Zr₀.₅Hf₀.₅O₂ (Pbca), random-alloy phase by HSE06 -> calculated VBM–CBM gap 5.58 eV
AgAl₀.₃₆₇Ga₀.₆₃₃O₂ (R3̄m), random-alloy phase by HSE06 -> calculated VBM–CBM gap 2.33 eV
Cu₀.₁₂₅Mg₀.₈₇₅WO₄ (P2/c), random-alloy phase by HSE06 -> calculated VBM–CBM gap 3.39 eV
Mo₀.₀₄₈Sn₀.₉₅₂S₂ (P3̄m1), random-alloy phase by HSE06 -> calculated VBM–CBM gap 1.26 eV
Ag0.625Cu0.375InSe2 (I-42d), random alloy by HSE06 -> calculated VBM–CBM gap 0.85 eV
CuGaS₀.₂₀₈Te₁.₇₉₂ (I4̄2d), random-alloy phase by HSE06 -> calculated VBM–CBM gap 1.30 eV
rhombohedral bismuth ferrite (R3c) by r²SCAN+U -> calculated VBM–CBM gap 2.58 eV
RbLiPbS₂ (C2/m) by r²SCAN+rVV10 -> calculated VBM–CBM gap 2.12 eV